| compound | space group | system | functional | remark | result |
|---|---|---|---|---|---|
| hafnon (HfSiO4) | - | Y–Si defect pair (Y_Hf–Si_Hf), charge state 0, total spin 1/2, point group approx. Cs | DFT-HSE06 | a lower, rearranged state exists | summed spin population Σρ(Hf) 0.00 electrons; summed spin population Σρ(O) 1.01 electrons; summed spin population Σρ(Si) -0.01 electrons; summed spin population Σρ(Y) -0.01 electrons |
| baddeleyite-type HfO2 | - | Zr–Sr defect pair (Zr_Hf–Sr_Hf), defect charge -1, electron spin 1/2, point symmetry ~C1 | r2SCAN on HSE06 geometries | - | summed spin population Σρ(Hf) -0.02 electrons; summed spin population Σρ(O) 1.01 electrons; summed spin population Σρ(Sr) 0.02 electrons; summed spin population Σρ(Zr) 0.00 electrons |
| HfZrO4 | Pc, No. 7 | vacancy–Ta defect pair (V_O–Ta_Hf), polar orthorhombic phase, alternating Hf/Zr (001) layers, charge state 0, S = 1/2, O site coordinated by 2 Hf and 2 Zr (average distance 2.19 Å), approximately C1 symmetry | DFT-HSE06 | - | summed spin population Σρ(Hf) 0.03 electrons; summed spin population Σρ(O) 0.24 electrons; summed spin population Σρ(Ta) 0.61 electrons; summed spin population Σρ(Zr) 0.12 electrons |